Calculated properties

magnesium at the (11-22)[1-100] symmetric tilt grain boundary in hcp ruthenium, 1 solute atom per 0.95 nm² | r2SCAN meta-GGA (remark: not checked against measurements; the host has moments that may be an artifact) | free-surface segregation energy, ΔE_seg^FS, relative to substitutional solute in bulk Ru, for the lowest-energy site on either fracture surface (negative = segregation favored) -2.12 eV
bare (010) face of beta-Ga2O3, surface Ga atom (bonded to 5 O; 1.8 Å below the adsorbate-free surface's top heavy atom) beside reacted SiH2I2 (split into SiH2 (on O) and 2 × I (on Ga)), adsorbed at an areal density of 0.73/nm² | HSE06 ΔSCF on r2SCAN+rVV10 geometries (remark: its lab check passed, but had no case like this; the surface is metastable, as it has a lower form; other products may be lower) | Ga 2p3/2 BE shift from the substrate signal 0.75 eV
gas-phase reaction MoH2Cp2 + Si(OH)(NH2)3 → MoH2(OSi(NH2)3)Cp + CpH, second reactant: a molecular model of a silanol on nitride; surface modeled: silicon nitride | transition-state theory with Eckart tunneling on PW6B95-D3(BJ)//ωB97X-D3(BJ) (remark: not checked against measurements; another of the model's groups binds in the highest saddle, which may lie too low; part of the path wasn't followed, so the barrier may be higher) | log10 rate constant (cm3 molecule-1 s-1, 100 °C, high-P limit) -37.4 | log10 rate constant (cm3 molecule-1 s-1, 200 °C, high-P limit) -32.9 | log10 rate constant (cm3 molecule-1 s-1, 300 °C, high-P limit) -30.0 | log10 rate constant (cm3 molecule-1 s-1, 400 °C, high-P limit) -27.9
zinc blende GaN co-doped with 8.33% Mg and 4.17% Ta on the cation sites, σ = 0, single SQS configuration, Ga42Mg4Ta2N48 | r2SCAN+rVV10 (remark: not checked against measurements) | a-axis lattice constant 4.522 Å
Ba-doped polar orthorhombic Hf0.5Zr0.5O2 (Pca2₁) with Ba on 3.12% of cation sites and charge-compensating vacancies on 1.56% of O sites, coherent with the (001) plane of the polar phase at +1% biaxial strain, in its own most stable orientation, one SQS supercell (Zr16Hf15BaO63) | r2SCAN meta-GGA (remark: not checked against measurements) | pseudocubic lattice parameter, shortest axis 5.038 Å | intermediate-length cell edge in the pseudocubic setting 5.105 Å | longest pseudocubic axis 5.341 Å
4H-SiC (space group P63mc), La on C's site, 4H polytype, hexagonal (h) C site, charge +2, 1 unpaired electron, La relaxed off the site, no free-carrier scattering, averaged over directions | HSE06 (partly with r2SCAN force constants) + T-matrix and Boltzmann transport (remark: the same calculation in r2SCAN missed its lab check on dopants that give free carriers; the defect's scattering is probably a little low; leaves out scattering by the defect's spin or reorientation; from a small supercell, whose images affect the defect strongly) | κ_ph (T = 300 K, n_def = 1 × 10¹⁷ cm⁻³) 465 W/m-K | phonon heat conductivity for 1 × 10¹⁸ defects per cubic centimetre at 300 K 427 W/m-K | lattice thermal conductivity at 300 K for a defect concentration of 1 × 10¹⁹ cm⁻³ 299 W/m-K | phononic thermal conductivity at 300 K with 1 × 10²⁰ defects per cubic centimeter 118 W/m-K
TiSi2 (space group Cmcm), V on Si's site, the lowest of the inequivalent sites, rich limits set by the pure elements or spontaneous vacancies, ignoring other compounds | r2SCAN meta-GGA (remark: not checked against measurements) | solution energy of V under Ti-rich conditions, relative to bulk V -0.24 eV | solution energy of V under Si-rich conditions, relative to bulk V 0.47 eV
aqueous reaction with reactants Br2 and AlCl2(NH2)(H2O) and products NH2Br and AlBrCl2(H2O), undissociated species, c = 1 mol/L, pure H2O as implicit solvent only | LC-ωPBE-D3(BJ)/SMD//B3LYP-D4 (remark: checked against only a few measurements) | ΔG_rxn at 25 °C 54.9 kJ/mol